Sr6HfSe8 (Fm-3m) by G0W0 with spin-orbit coupling -> theoretical band gap 3.62 eV
Cd5TeS4 (No. 156) by r2SCAN+rVV10 -> volume 26.8 Å³/atom
Ba2NbO3N (No. 63) by GW (G₀W₀@r2SCAN) -> theoretical band gap 1.68 eV
VO2(B) (C2/m) by r2SCAN+U -> largest atomic moment 1.05 μB, magnetisation 0.34 T, size of the spin polarisation at Fermi level 100 %, lead of parallel spins over the best other order 7 meV per magnetic atom
Ca2V3O8 (No. 12) by r2SCAN+U -> energy of formation -2.84 eV/atom
La2In (No. 187) by r2SCAN -> volume 33.3 Å³/atom
Hg3In2S6 (No. 146) by r2SCAN+rVV10 -> bulk modulus 37 GPa
BiCoO3 (No. 62), j: 0.3, double counting: following, bands: pbesol, kelvin: 600 by PBEsol+DMFT at 600 K with J = 0.3 eV -> magnetic ions' share of the states at the poorer edge of the gap by DMFT, taken as 0 if there is no gap or a wide band sets it 0.00 %